Computed values

ScGeS3 (R-3) by perturbation theory for the Raman spectrum (r²SCAN, on rev-vdW-DF2's modes) → scattering efficiency of the strongest Raman line above 50 cm⁻¹ 4290.5 10⁻⁹ per cm and steradian, scattering efficiency of all the Raman lines above 50 cm⁻¹, longitudinal ones aside 10280.4 10⁻⁹ per cm and steradian, share of the strongest Raman line in the spectrum's area 42 %
K₂Al₂Sb₂O₇ (R3̄m, #166) by r2SCAN → scattering efficiency of the strongest Raman line above 50 cm⁻¹ 64.4 10⁻⁹ per cm and steradian, scattering efficiency of all the Raman lines above 50 cm⁻¹, longitudinal ones aside 271.0 10⁻⁹ per cm and steradian, share of the strongest Raman line in the spectrum's area 24 %
mercuric chloride (Pnma, #62) by r²SCAN+rVV10 → scattering efficiency of the strongest Raman line above 50 cm⁻¹ 1185.3 10⁻⁹ per cm and steradian, scattering efficiency of all the Raman lines above 50 cm⁻¹, longitudinal ones aside 2297.6 10⁻⁹ per cm and steradian